Within DFT-r2SCAN, GeSi5C2 in Amm2, #38 (at 3 gigapascals) is found to have a longest distance from Si to its first shell of neighbours of 2.280 Å and a change in volume of -2.230 %.

LiCa2AgF6 in R3, #146 was studied in DFT-r2SCAN, where its computed band gap equals 3.73 eV.